Relaxed structures from a DFT study of F on N's site at the perfect basal screw dislocation in GaN (P63mc)

They can include metastable forms and reference structures, such as a clean host or a free molecule. Learned potentials proposed many of the starting structures, and made any amorphous part.

The defect in the dipole's cell (FGa288N287), relaxed in r2SCAN:
576
Lattice="16.6421 -15.5336 1.5917 16.5744 15.5336 -1.592 0 0 12.7345" pbc="T T T"
N 23.266 7.444 -0.687
Ga 10.368 8.084 -0.626
N 12.208 7.452 -0.474
Ga 21.429 8.093 -0.516
N 21.434 10.045 -0.495
Ga 12.212 10.669 -0.487
N 21.427 4.879 -0.408
Ga 12.221 5.504 -0.417
N 17.737 7.462 -0.408
Ga 15.898 8.095 -0.399
N 15.9 10.044 -0.402
Ga 17.738 10.682 -0.397
N 15.904 4.869 -0.315
Ga 17.74 5.514 -0.325
N 17.735 12.632 -0.322
Ga 15.896 13.265 -0.297
N 12.207 2.266 -0.184
Ga 21.402 2.93 -0.245
N 17.723 2.281 -0.136
Ga 15.892 2.924 -0.146
N 15.928 -0.311 0.134
Ga 17.759 0.344 0.115
N 21.443 -0.319 0.203
Ga 12.237 0.328 0.184
N 3.862 2.274 0.209
Ga 29.74 2.905 0.196
N 17.769 -2.898 0.325
Ga 15.941 -2.241 0.313
Ga 23.254 0.353 0.28
N 12.248 -2.921 0.389
Ga 21.47 -2.265 0.424
N 10.432 -0.324 0.377
N 25.998 2.246 0.35
Ga 12.207 -4.863 0.515
Ga 10.405 -2.263 0.535
N 23.299 -2.895 0.631
Ga 7.613 2.901 0.562
N 7.616 4.852 0.613
Ga 26.044 5.485 0.63
N 10.391 -5.505 0.656
Ga 23.321 -4.848 0.66
N 27.014 -5.499 0.941
Ga 6.696 -4.848 0.939
Ga 24.195 8.084 0.884
N 6.691 -2.894 0.964
Ga 24.215 2.902 1.033
N 24.217 4.853 0.981
Ga 9.447 5.49 0.965
N 9.433 7.443 0.952
Ga 27.021 -2.269 1.062
N 20.499 7.464 1.09
Ga 13.136 8.089 1.125
N 13.139 10.037 1.11
Ga 20.502 10.681 1.113
N 28.854 -2.918 1.205
Ga 4.853 -2.271 1.175
N 27.036 -0.326 1.217
N 9.396 2.247 1.243
N 13.149 4.863 1.198
Ga 20.499 5.516 1.186
N 14.976 7.457 1.193
Ga 18.66 8.098 1.177
N 18.662 10.048 1.186
Ga 14.976 10.677 1.192
Ga 6.645 0.351 1.316
N 18.662 4.876 1.273
Ga 14.982 5.509 1.264
N 14.974 12.626 1.28
Ga 18.659 13.267 1.278
N 4.838 -0.32 1.391
Ga 28.846 0.314 1.414
N 20.466 2.277 1.386
Ga 13.135 2.919 1.398
Ga 18.646 2.93 1.434
N 32.536 -0.318 1.458
Ga 1.149 0.325 1.482
N 14.969 2.275 1.46
N 15 -13.265 1.726
N 18.684 -0.313 1.729
Ga 14.997 0.334 1.711
Ga 20.512 0.346 1.747
Ga 18.683 -12.618 1.754
N 13.177 -0.322 1.787
N 28.81 2.261 1.777
Ga 4.799 2.922 1.84
N 18.7 -10.663 1.913
Ga 15.01 -10.041 1.927
N 15.01 -2.913 1.903
Ga 18.701 -2.256 1.915
Ga 26.981 2.903 1.944
N 13.178 -10.677 1.988
Ga 20.541 -10.027 2.001
N 15.006 -8.083 1.993
Ga 18.703 -7.444 2.014
N 18.699 -5.49 1.997
Ga 15.003 -4.856 2.024
N 20.53 -2.903 2.012
Ga 13.166 -2.264 1.957
N 24.293 -0.313 2.022
Ga 9.443 0.322 1.96
N 6.592 2.242 2.026
N 20.536 -8.075 2.096
Ga 13.162 -7.454 2.065
N 13.171 -5.501 2.077
Ga 20.547 -4.853 2.077
N 9.461 -8.094 2.236
N 9.464 -2.909 2.167
Ga 24.251 -2.255 2.234
N 26.993 4.849 2.18
Ga 6.669 5.486 2.194
Ga 24.242 -7.451 2.303
N 24.245 -5.495 2.271
Ga 9.46 -4.857 2.264
N 7.63 -5.495 2.509
Ga 26.085 -4.857 2.52
Ga 7.637 -2.255 2.545
N 23.265 7.443 2.497
N 26.071 -2.908 2.612
N 10.391 4.852 2.597
Ga 23.267 5.489 2.583
Ga 10.369 8.084 2.557
N 12.209 7.452 2.709
Ga 21.428 8.093 2.667
N 21.432 10.045 2.689
Ga 12.212 10.669 2.697
N 3.922 -2.901 2.767
Ga 29.778 -2.273 2.823
N 7.689 -0.313 2.756
Ga 26.052 0.318 2.818
N 23.195 2.241 2.752
Ga 10.378 2.909 2.833
N 21.426 4.878 2.776
Ga 12.221 5.503 2.767
N 17.737 7.462 2.776
Ga 15.898 8.095 2.785
N 15.9 10.044 2.782
Ga 17.738 10.682 2.787
Ga 21.402 2.929 2.937
N 15.905 4.869 2.869
Ga 17.74 5.514 2.859
N 17.734 12.633 2.862
Ga 15.895 13.266 2.887
N 2.078 -0.315 3.048
N 29.783 -0.323 2.99
Ga 3.903 0.337 3.031
N 12.207 2.264 2.999
N 17.723 2.279 3.047
Ga 15.893 2.924 3.037
Ga 31.607 0.318 3.066
N 17.757 -13.26 3.322
Ga 15.926 -12.626 3.331
N 15.928 -0.315 3.318
Ga 17.757 0.338 3.295
N 21.444 -0.32 3.386
Ga 12.237 0.323 3.363
N 3.862 2.274 3.392
Ga 29.74 2.906 3.377
N 15.94 -10.67 3.499
Ga 17.777 -10.033 3.51
N 17.768 -2.903 3.508
Ga 15.933 -2.257 3.48
Ga 23.254 0.352 3.463
N 25.998 2.247 3.533
N 21.466 -10.658 3.592
Ga 12.246 -10.041 3.603
N 17.773 -8.078 3.594
Ga 15.935 -7.456 3.585
N 15.944 -5.502 3.586
Ga 17.783 -4.85 3.582
N 12.248 -2.92 3.574
Ga 21.468 -2.267 3.603
N 10.432 -0.325 3.56
N 12.238 -8.086 3.661
Ga 21.473 -7.446 3.702
N 21.471 -5.492 3.68
Ga 12.233 -4.864 3.676
Ga 10.409 -2.265 3.717
Ga 7.613 2.901 3.744
Ga 10.392 -7.455 3.813
N 10.402 -5.502 3.839
Ga 23.315 -4.848 3.84
N 23.299 -2.895 3.815
N 7.617 4.852 3.795
Ga 26.044 5.485 3.81
N 23.305 -8.092 3.873
N 27.015 -5.499 4.124
Ga 6.694 -4.848 4.122
N 6.69 -2.894 4.147
Ga 9.447 5.49 4.148
N 9.434 7.443 4.135
Ga 24.195 8.083 4.067
Ga 27.021 -2.269 4.245
Ga 24.215 2.902 4.216
N 24.217 4.853 4.165
N 20.498 7.463 4.274
Ga 13.136 8.089 4.308
N 13.139 10.037 4.294
Ga 20.502 10.681 4.297
N 28.854 -2.917 4.389
Ga 4.853 -2.271 4.359
N 27.036 -0.325 4.401
N 9.396 2.248 4.427
N 13.148 4.863 4.382
Ga 14.982 5.508 4.448
Ga 20.499 5.516 4.369
N 14.976 7.457 4.376
Ga 18.66 8.099 4.361
N 18.662 10.048 4.37
Ga 14.976 10.677 4.376
Ga 6.646 0.351 4.499
N 18.662 4.876 4.456
N 14.975 12.627 4.463
Ga 18.658 13.268 4.462
N 4.839 -0.32 4.575
N 32.536 -0.316 4.641
Ga 28.846 0.314 4.596
N 14.969 2.275 4.643
N 20.466 2.277 4.569
Ga 13.135 2.919 4.581
Ga 18.646 2.929 4.616
Ga 1.149 0.324 4.664
N 15 -13.264 4.907
Ga 18.683 -12.618 4.934
N 18.685 -0.313 4.912
Ga 14.997 0.334 4.889
Ga 20.512 0.345 4.929
N 13.178 -0.321 4.971
N 28.809 2.261 4.959
Ga 4.799 2.922 5.022
N 18.701 -10.663 5.095
Ga 15.011 -10.041 5.099
Ga 15.004 -4.855 5.147
N 15.01 -2.91 5.089
Ga 13.166 -2.264 5.136
Ga 18.701 -2.257 5.085
Ga 9.443 0.322 5.142
Ga 26.98 2.903 5.126
N 13.179 -10.676 5.17
Ga 20.541 -10.027 5.181
N 15.007 -8.083 5.177
Ga 13.162 -7.454 5.243
Ga 18.703 -7.444 5.187
N 18.699 -5.49 5.185
N 20.53 -2.902 5.196
N 24.293 -0.314 5.206
N 6.593 2.242 5.209
N 20.536 -8.075 5.279
N 13.174 -5.5 5.263
Ga 20.547 -4.852 5.252
N 9.464 -2.909 5.349
N 9.461 -8.094 5.417
Ga 9.459 -4.857 5.44
Ga 24.251 -2.255 5.416
N 26.992 4.85 5.363
Ga 6.671 5.485 5.376
Ga 24.242 -7.451 5.485
N 24.246 -5.495 5.451
N 7.63 -5.495 5.691
Ga 26.086 -4.857 5.702
Ga 7.636 -2.255 5.728
N 23.266 7.444 5.68
Ga 10.368 8.084 5.741
N 26.071 -2.908 5.796
N 10.391 4.852 5.78
Ga 23.268 5.489 5.767
N 7.689 -0.313 5.939
N 23.195 2.241 5.936
N 12.208 7.452 5.893
Ga 21.428 8.093 5.851
N 21.433 10.045 5.872
Ga 12.212 10.67 5.881
N 3.921 -2.901 5.95
Ga 29.778 -2.272 6.007
Ga 26.052 0.318 6.001
Ga 10.377 2.91 6.016
N 21.426 4.879 5.96
Ga 12.221 5.503 5.95
Ga 17.74 5.514 6.042
N 17.737 7.462 5.959
Ga 15.898 8.095 5.968
N 15.9 10.045 5.966
Ga 17.738 10.683 5.971
N 17.734 12.634 6.046
Ga 21.402 2.93 6.12
N 15.904 4.869 6.053
Ga 15.896 13.267 6.07
N 2.078 -0.313 6.232
N 29.783 -0.321 6.174
Ga 3.904 0.336 6.215
Ga 31.607 0.32 6.25
N 12.207 2.266 6.183
N 17.723 2.281 6.23
Ga 15.892 2.924 6.22
N 17.758 -13.26 6.504
Ga 15.927 -12.63 6.51
N 15.929 -0.307 6.502
Ga 12.236 0.327 6.543
Ga 17.76 0.344 6.475
Ga 15.941 -2.24 6.645
N 21.444 -0.319 6.571
Ga 23.254 0.353 6.646
N 3.863 2.274 6.575
Ga 29.735 2.901 6.56
N 15.942 -10.672 6.676
Ga 17.779 -10.036 6.687
N 17.769 -2.897 6.691
N 10.432 -0.324 6.744
N 25.998 2.247 6.717
N 21.468 -10.658 6.774
Ga 12.243 -10.042 6.781
N 12.238 -8.085 6.844
N 17.773 -8.077 6.777
Ga 15.939 -7.458 6.754
N 15.943 -5.5 6.766
Ga 12.206 -4.863 6.838
Ga 17.783 -4.837 6.754
N 12.247 -2.92 6.759
Ga 21.47 -2.265 6.783
Ga 21.476 -7.45 6.881
N 21.478 -5.496 6.855
Ga 10.403 -2.263 6.899
Ga 7.612 2.901 6.928
Ga 10.387 -7.459 6.995
N 10.395 -5.505 7.022
Ga 23.323 -4.848 7.019
N 23.298 -2.896 6.998
N 7.616 4.853 6.979
Ga 26.044 5.485 6.995
N 23.306 -8.092 7.056
N 27.014 -5.499 7.308
Ga 6.695 -4.848 7.305
N 6.69 -2.894 7.331
N 24.217 4.853 7.348
Ga 9.447 5.49 7.332
N 9.433 7.444 7.319
Ga 24.195 8.084 7.251
Ga 27.021 -2.269 7.429
Ga 24.214 2.902 7.4
Ga 4.853 -2.271 7.542
N 20.499 7.463 7.457
Ga 13.136 8.089 7.492
Ga 18.66 8.099 7.544
N 13.138 10.037 7.478
Ga 20.502 10.681 7.481
N 28.854 -2.917 7.572
N 27.036 -0.326 7.584
N 9.396 2.248 7.611
N 13.149 4.863 7.566
N 18.662 4.876 7.641
Ga 14.982 5.509 7.631
Ga 20.499 5.516 7.553
N 14.976 7.457 7.56
N 18.662 10.048 7.553
Ga 14.976 10.678 7.559
N 14.975 12.628 7.646
Ga 18.658 13.268 7.645
Ga 6.646 0.351 7.683
N 4.839 -0.32 7.758
N 32.536 -0.313 7.825
Ga 1.149 0.327 7.848
Ga 28.845 0.313 7.781
N 14.97 2.274 7.829
N 20.466 2.278 7.753
Ga 13.135 2.919 7.765
Ga 18.646 2.929 7.8
N 15.001 -13.257 8.092
Ga 18.685 -12.623 8.115
N 18.685 -0.307 8.096
Ga 14.999 0.334 8.076
Ga 20.516 0.349 8.113
N 28.809 2.261 8.144
Ga 14.888 -4.783 8.161
N 13.176 -0.313 8.155
Ga 4.799 2.922 8.207
N 18.706 -10.664 8.273
Ga 15.002 -10.071 8.265
N 15 -8.083 8.347
N 15.005 -2.897 8.269
Ga 13.145 -2.244 8.323
Ga 18.706 -2.241 8.257
Ga 9.442 0.324 8.326
Ga 26.979 2.902 8.31
N 13.173 -10.678 8.352
Ga 20.548 -10.028 8.364
Ga 13.148 -7.463 8.428
Ga 18.709 -7.454 8.362
N 18.703 -5.497 8.355
Ga 20.582 -4.852 8.424
N 20.528 -2.904 8.379
N 24.293 -0.314 8.39
N 6.592 2.242 8.393
N 20.538 -8.074 8.463
N 13.166 -5.506 8.45
N 9.463 -2.908 8.533
N 26.992 4.849 8.546
N 9.462 -8.093 8.602
N 24.244 -5.495 8.636
Ga 9.46 -4.856 8.627
Ga 24.251 -2.255 8.6
Ga 6.671 5.486 8.561
Ga 24.242 -7.451 8.669
N 7.631 -5.495 8.876
Ga 26.085 -4.857 8.886
Ga 7.635 -2.254 8.912
N 23.266 7.444 8.864
Ga 10.368 8.084 8.925
N 26.07 -2.908 8.979
N 10.391 4.853 8.964
Ga 23.268 5.489 8.951
Ga 21.428 8.093 9.034
N 3.921 -2.9 9.134
N 7.689 -0.313 9.123
N 23.195 2.241 9.12
N 21.427 4.879 9.143
Ga 12.221 5.503 9.134
N 12.208 7.452 9.077
N 17.737 7.462 9.143
N 15.9 10.045 9.149
N 21.433 10.045 9.056
Ga 12.212 10.669 9.064
Ga 29.778 -2.272 9.19
Ga 26.052 0.317 9.185
Ga 10.377 2.911 9.2
N 15.905 4.87 9.237
Ga 17.74 5.515 9.226
Ga 15.898 8.096 9.152
Ga 17.738 10.683 9.154
N 17.734 12.634 9.229
Ga 21.403 2.931 9.305
Ga 15.895 13.266 9.254
N 2.077 -0.313 9.415
N 29.783 -0.321 9.358
Ga 3.904 0.336 9.399
Ga 31.607 0.32 9.434
N 12.206 2.268 9.367
N 17.721 2.277 9.415
Ga 15.892 2.926 9.404
N 17.757 -13.252 9.689
Ga 15.926 -12.625 9.698
N 15.929 -0.329 9.687
Ga 12.234 0.332 9.732
Ga 17.757 0.34 9.662
Ga 29.735 2.899 9.746
Ga 15.93 -2.263 9.847
N 21.443 -0.319 9.754
Ga 23.255 0.353 9.831
N 3.864 2.274 9.76
N 15.938 -10.647 9.866
Ga 17.802 -10.067 9.875
N 12.245 -2.914 9.941
N 17.771 -2.898 9.878
N 10.431 -0.322 9.928
N 25.998 2.247 9.901
N 21.467 -10.657 9.96
Ga 12.242 -10.045 9.969
N 12.238 -8.086 10.028
N 17.786 -8.076 9.96
Ga 15.931 -7.724 9.95
F 15.934 -5.502 9.96
N 21.47 -5.491 10.049
Ga 12.222 -4.85 10.042
Ga 18.01 -4.776 9.953
Ga 21.469 -2.264 9.971
Ga 21.476 -7.447 10.069
Ga 10.399 -2.261 10.085
Ga 7.612 2.901 10.112
N 23.305 -8.091 10.24
Ga 10.385 -7.455 10.18
N 10.404 -5.501 10.204
Ga 23.321 -4.848 10.207
N 23.297 -2.895 10.182
N 7.616 4.853 10.163
Ga 26.044 5.485 10.18
Ga 24.195 8.084 10.435
N 27.014 -5.499 10.491
Ga 6.695 -4.848 10.489
N 6.69 -2.894 10.515
N 24.217 4.853 10.532
Ga 9.447 5.491 10.516
N 9.433 7.444 10.503
Ga 27.021 -2.269 10.613
Ga 24.215 2.902 10.584
N 20.499 7.463 10.641
Ga 4.853 -2.271 10.726
N 13.149 4.863 10.749
Ga 20.499 5.516 10.737
N 14.976 7.457 10.743
Ga 13.135 8.089 10.675
Ga 18.66 8.099 10.728
N 13.138 10.037 10.661
N 18.663 10.048 10.737
Ga 14.976 10.677 10.743
Ga 20.503 10.681 10.664
N 28.854 -2.917 10.755
N 27.036 -0.326 10.768
N 9.396 2.248 10.795
N 18.662 4.876 10.823
Ga 14.982 5.509 10.815
N 14.975 12.627 10.83
Ga 18.659 13.267 10.829
N 4.838 -0.32 10.942
Ga 6.645 0.351 10.867
N 20.466 2.278 10.937
Ga 13.135 2.92 10.949
N 32.535 -0.315 11.008
Ga 1.149 0.323 11.033
Ga 28.845 0.312 10.966
N 14.97 2.273 11.01
Ga 18.646 2.929 10.984
N 15.001 -13.256 11.275
Ga 18.685 -12.624 11.307
N 13.178 -0.316 11.338
N 18.684 -0.307 11.28
Ga 14.999 0.334 11.26
Ga 20.515 0.349 11.297
N 28.81 2.26 11.33
Ga 4.799 2.922 11.392
N 13.17 -10.678 11.54
N 18.704 -10.664 11.468
Ga 14.999 -10.076 11.494
N 15.009 -2.912 11.456
Ga 13.147 -2.247 11.506
Ga 18.705 -2.237 11.479
Ga 9.442 0.324 11.511
Ga 26.98 2.902 11.495
Ga 20.547 -10.028 11.552
N 15 -8.083 11.555
N 20.538 -8.074 11.647
Ga 13.146 -7.465 11.616
Ga 18.709 -7.454 11.573
N 13.153 -5.509 11.627
N 18.702 -5.496 11.562
Ga 20.578 -4.851 11.641
N 20.528 -2.904 11.564
N 24.293 -0.314 11.573
N 6.593 2.242 11.576
Ga 14.892 -4.782 11.742
N 9.464 -2.908 11.718
N 26.991 4.849 11.731
Ga 6.671 5.486 11.746
N 9.462 -8.093 11.785
N 24.244 -5.495 11.821
Ga 9.46 -4.856 11.81
Ga 24.251 -2.255 11.784
Ga 24.242 -7.45 11.854
N 7.631 -5.495 12.058
Ga 26.085 -4.857 12.07
Ga 7.636 -2.254 12.096
N 10.391 4.853 12.148
Ga 23.268 5.489 12.134
N 26.071 -2.908 12.163
N 3.922 -2.901 12.318
N 7.689 -0.313 12.306
N 23.195 2.241 12.304
Ga 29.778 -2.273 12.374
Ga 26.052 0.317 12.369
Ga 10.378 2.91 12.384
N 29.783 -0.324 12.542
N 2.078 -0.316 12.599
Ga 3.903 0.337 12.583
Ga 31.606 0.317 12.619
N 17.759 -13.26 12.875
Ga 15.928 -12.632 12.887
N 15.941 -10.673 13.057
N 21.467 -10.658 13.145
Ga 17.779 -10.037 13.066
N 17.772 -8.077 13.145
Ga 15.938 -7.46 13.149
N 15.942 -5.501 13.142
Ga 17.783 -4.838 13.146
Ga 12.242 -10.043 13.16
N 12.237 -8.087 13.214
N 21.476 -5.495 13.239
Ga 21.476 -7.449 13.258
N 23.306 -8.092 13.424
Ga 10.387 -7.458 13.366
